Computed values

An Al atom (in C4H10AlO; bonded to O and C, and to 2 N of the surface) of the adsorbed product of the step N-H* + AlMe2(OiPr) → N-AlMe(OiPr)* + CH4 on α-cristobalite-type SiO2(101) with a surface NH2 concentration of 4.9 × 10¹⁸ m⁻² (at a coverage of 0.61/nm²) was studied in r2SCAN+rVV10 (remark: one of several forms of this termination; the surface is metastable, as it has a lower form; the product may have lower forms), where its d_Al-O equals 1.74 Å, its d_Al-C equals 1.96 Å, its length of the shortest bond from aluminum to surface nitrogen equals 1.83 Å, its max. Al-N bond length (adsorbate-substrate) equals 2.05 Å and its height h above the top non-H atom of the adsorbate-free slab equals 0.8 Å.